DFT results

| formula | space group | theory | E_f [eV atom⁻¹] |
|---|---|---|---|
| orthorhombic VMg3O4 | Cmmm, #65 | r2SCAN+U | -2.81 |
| orthorhombic HfHCl3 | Ima2, #46 | r2SCAN+rVV10 | -1.58 |
| tetragonal plutonium oxyfluoride (PuOF) | P4/nmm, #129 | r2SCAN | -3.83 |
| triclinic InVO5P | P-1, #2 | r2SCAN+U | -2.38 |
| Sr2GaGeN | P21/m | r2SCAN | -0.81 |
| cubic Cr4CoZnO8 | F-43m, #216 | r2SCAN+U | -2.19 |
| tetragonal V2BiLaO8 | I-4m2, #119 | r2SCAN | -2.69 |
| monoclinic Ti3In4Br12 | Cm, #8 | r2SCAN+U+rVV10 | -1.14 |
| orthorhombic Hf3Sr4O10 | Cmce, #64 | r2SCAN | -3.56 |
| monoclinic VTaO4 | C2/m, #12 | r2SCAN+U | -2.94 |
| tetragonal AlGaMgTe4 | I-4, #82 | r2SCAN+rVV10 | -0.63 |
| La5V2O12 | C2 | r2SCAN+U | -3.42 |
| KPd2O3 | R-3m | r2SCAN | -0.92 |
| wurtz-stannite GaCd2AgSe4 | - | r2SCAN+rVV10 | -0.62 |
| trigonal dihafnium nitride (Hf2N) | P-3m1, #164 | r2SCAN | -1.36 |
| orthorhombic InBiLa2O7 | Imma, #74 | r2SCAN | -2.50 |